Calculated properties

Compound & Symmetry & Method & Result \\
\hline
ZrWO$_5$ & Pmmn, #59 & r²SCAN+U & net magnetic moment μ 0.0 μ_B/atom \\
LaVO4 & P21/c & r2SCAN & formation energy per atom -3.3 eV per atom \\